Computed values

* a-InGaZnO (In:Ga:Zn = 1:1:4), Zn atom (neighbours O at 1.88, 1.98, 2.00 and 2.01 Å; nearest metal Ga at 2.92 Å; 2.54 Å from the defect) at an O vacancy holding two H (charge +1; as two H on metals; the missing O was bonded to 1 In and 3 Zn; nearest metals Zn at 1.8 Å, Zn at 1.9 Å, Zn at 2.1 Å, In at 2.6 Å and Ga at 3.2 Å): r2SCAN (remark: a learned potential made the glass; the isotropic part lacks core polarization; this form is never the stable one in HSE06) Fermi contact term a_iso for ⁶⁷Zn -6.0 MHz, ⁶⁷Zn hyperfine tensor eigenvalue closest to zero -5.7 MHz, intermediate-magnitude ⁶⁷Zn A-tensor principal component -6.1 MHz, ⁶⁷Zn HFC tensor principal value of greatest magnitude -6.3 MHz
* amorphous InZnO_x (In/Zn = 1/2), Zn atom (neighbours O at 1.89, 1.93 and 2.03 Å; H at 1.66 Å; nearest metal Zn at 2.90 Å; 1.66 Å from the defect) at interstitial H (charge 0; as H on metal; nearest metals Zn at 1.7 Å, Zn at 1.8 Å, Zn at 2.5 Å, Zn at 3.1 Å and In at 3.3 Å): r2SCAN (remark: a learned potential made the glass; the structure isn't a minimum in HSE06; the isotropic part lacks core polarization; this form is never the stable one in HSE06) Fermi contact term a_iso for ⁶⁷Zn -7.3 MHz, ⁶⁷Zn hyperfine tensor eigenvalue closest to zero 4.6 MHz, intermediate-magnitude ⁶⁷Zn A-tensor principal component -9.2 MHz, ⁶⁷Zn HFC tensor principal value of greatest magnitude -17.2 MHz
* InGaZnO4 in a low-density amorphous state at 4.75 g/cm³, Zn atom (neighbours O at 1.92, 1.94, 1.95 and 2.25 Å; H at 1.78 Å; nearest metal Zn at 2.92 Å; 1.78 Å from the defect) at interstitial H (charge 0; as H on metal; nearest metals Zn at 1.8 Å, Zn at 1.8 Å, In at 2.7 Å, Ga at 2.9 Å and In at 3.1 Å): LAK on r2SCAN geometries (remark: a learned potential made the glass; the structure isn't a minimum in HSE06; the isotropic part lacks core polarization; this form is never the stable one in HSE06) Fermi contact term a_iso for ⁶⁷Zn -59.1 MHz, ⁶⁷Zn hyperfine tensor eigenvalue closest to zero -48.6 MHz, intermediate-magnitude ⁶⁷Zn A-tensor principal component -50.0 MHz, ⁶⁷Zn HFC tensor principal value of greatest magnitude -78.8 MHz
* amorphous GaZnO_x (Ga/Zn = 1/2), Zn atom (neighbours O at 1.91, 1.93, 2.05 and 2.08 Å; nearest metal Zn at 2.92 Å; 4.96 Å from the defect) at an O vacancy holding one H (charge 0; as H on metal; the missing O was bonded to 2 Ga and 2 Zn; nearest metals Ga at 1.8 Å, Zn at 2.6 Å, Zn at 2.8 Å, Zn at 3.3 Å and Ga at 3.4 Å): r2SCAN (remark: not checked against measurements; a learned potential made the glass; the isotropic part lacks core polarization; this form is never the stable one in HSE06) Fermi contact term a_iso for ⁶⁷Zn -8.7 MHz, ⁶⁷Zn hyperfine tensor eigenvalue closest to zero -8.2 MHz, intermediate-magnitude ⁶⁷Zn A-tensor principal component -8.7 MHz, ⁶⁷Zn HFC tensor principal value of greatest magnitude -9.2 MHz
* amorphous GaZnO_x (Ga/Zn = 1/5), Zn atom (neighbours O at 1.90, 2.01, 2.02 and 2.13 Å; nearest metal Zn at 2.85 Å; 3.02 Å from the defect) at an O vacancy (charge +1; the missing O was bonded to 2 Ga and 1 Zn; nearest metals Ga at 1.6 Å, Zn at 2.0 Å, Ga at 2.9 Å, Zn at 3.0 Å and Ga at 3.4 Å): r2SCAN (remark: not checked against measurements; a learned potential made the glass; the isotropic part lacks core polarization; this form is never the stable one in HSE06) Fermi contact term a_iso for ⁶⁷Zn -8.7 MHz, ⁶⁷Zn hyperfine tensor eigenvalue closest to zero -7.7 MHz, intermediate-magnitude ⁶⁷Zn A-tensor principal component -9.0 MHz, ⁶⁷Zn HFC tensor principal value of greatest magnitude -9.4 MHz
* amorphous GaZnO_x (Ga/Zn = 1/1), Zn atom (neighbours O at 1.91, 1.96 and 1.97 Å; nearest metal Zn at 2.85 Å; 2.38 Å from the defect) at an O vacancy holding one H (charge 0; as H on metal; the missing O was bonded to 1 Ga and 3 Zn; nearest metals Ga at 1.9 Å, Zn at 2.4 Å, Zn at 2.6 Å, Ga at 2.8 Å and Zn at 2.9 Å): r2SCAN (remark: not checked against measurements; a learned potential made the glass; the isotropic part lacks core polarization; this form is never the stable one in HSE06) Fermi contact term a_iso for ⁶⁷Zn 140 MHz, ⁶⁷Zn hyperfine tensor eigenvalue closest to zero 130 MHz, intermediate-magnitude ⁶⁷Zn A-tensor principal component 134 MHz, ⁶⁷Zn HFC tensor principal value of greatest magnitude 155 MHz
* amorphous In-Ga-Zn oxide (In:Ga:Zn = 1:3:6), Zn atom (neighbours O at 1.89, 1.93, 2.01 and 2.01 Å; nearest metal Ga at 2.81 Å; 4.57 Å from the defect) at an O vacancy (charge +1; the missing O was bonded to 2 Ga and 1 Zn; nearest metals Ga at 1.7 Å, Ga at 1.8 Å, Zn at 2.6 Å, Zn at 3.2 Å and Ga at 3.3 Å): LAK on r2SCAN geometries (remark: not checked against measurements; a learned potential made the glass; the isotropic part lacks core polarization; this form is never the stable one in HSE06) Fermi contact term a_iso for ⁶⁷Zn 7.1 MHz, ⁶⁷Zn hyperfine tensor eigenvalue closest to zero 6.3 MHz, intermediate-magnitude ⁶⁷Zn A-tensor principal component 6.4 MHz, ⁶⁷Zn HFC tensor principal value of greatest magnitude 8.5 MHz
* a-InGaZnO (In:Ga:Zn = 1:3:2), Zn atom (neighbours O at 1.92, 1.95 and 2.33 Å; H at 1.65 Å; nearest metal Zn at 2.90 Å; 1.65 Å from the defect) at an O vacancy holding one H (charge 0; as H on metal; the missing O was bonded to 1 In, 1 Ga and 1 Zn; nearest metals Zn at 1.8 Å, Ga at 1.8 Å, In at 2.5 Å, Ga at 3.1 Å and Zn at 3.2 Å): LAK on r2SCAN geometries (remark: not checked against measurements; a learned potential made the glass; the isotropic part lacks core polarization; this form is never the stable one in HSE06) Fermi contact term a_iso for ⁶⁷Zn -17.0 MHz, ⁶⁷Zn hyperfine tensor eigenvalue closest to zero -9.6 MHz, intermediate-magnitude ⁶⁷Zn A-tensor principal component -19.5 MHz, ⁶⁷Zn HFC tensor principal value of greatest magnitude -21.8 MHz
* a-InGaZnO (In:Ga:Zn = 1:1:2), Zn atom (neighbours O at 1.87, 1.90 and 1.93 Å; nearest metal Ga at 2.86 Å; 1.94 Å from the defect) at an O vacancy (charge +1; the missing O was bonded to 2 In and 2 Zn; nearest metals Zn at 1.9 Å, In at 2.0 Å, In at 2.5 Å, Zn at 3.0 Å and Ga at 3.4 Å): LAK on r2SCAN geometries (remark: not checked against measurements; a learned potential made the glass; the isotropic part lacks core polarization; this form is never the stable one in HSE06) Fermi contact term a_iso for ⁶⁷Zn 16.1 MHz, ⁶⁷Zn hyperfine tensor eigenvalue closest to zero 8.7 MHz, intermediate-magnitude ⁶⁷Zn A-tensor principal component 10.5 MHz, ⁶⁷Zn HFC tensor principal value of greatest magnitude 29.2 MHz
* amorphous InZnO_x (In/Zn = 1/5), Zn atom (neighbours O at 1.86, 1.93, 2.00 and 2.06 Å; nearest metal In at 2.93 Å; 4.37 Å from the defect) at interstitial H (charge 0; as H on metal; nearest metals Zn at 1.7 Å, Zn at 1.7 Å, In at 2.8 Å, Zn at 3.0 Å and In at 3.0 Å): LAK on r2SCAN geometries (remark: a learned potential made the glass; the structure isn't a minimum in HSE06; the isotropic part lacks core polarization; this form is never the stable one in HSE06) Fermi contact term a_iso for ⁶⁷Zn -34.4 MHz, ⁶⁷Zn hyperfine tensor eigenvalue closest to zero -23.8 MHz, intermediate-magnitude ⁶⁷Zn A-tensor principal component -31.4 MHz, ⁶⁷Zn HFC tensor principal value of greatest magnitude -48.1 MHz
* amorphous InZnO_x (In/Zn = 1/3), Zn atom (neighbours O at 1.87, 1.94, 2.00 and 2.10 Å; nearest metal Zn at 2.83 Å; 3.14 Å from the defect) at interstitial H (charge 0; as H on metal; nearest metals Zn at 1.7 Å, Zn at 2.0 Å, Zn at 2.0 Å, Zn at 2.7 Å and Zn at 3.1 Å): LAK on r2SCAN geometries (remark: a learned potential made the glass; the structure isn't a minimum in HSE06; the isotropic part lacks core polarization; this form is never the stable one in HSE06) Fermi contact term a_iso for ⁶⁷Zn -7.2 MHz, ⁶⁷Zn hyperfine tensor eigenvalue closest to zero -6.3 MHz, intermediate-magnitude ⁶⁷Zn A-tensor principal component -7.2 MHz, ⁶⁷Zn HFC tensor principal value of greatest magnitude -8.0 MHz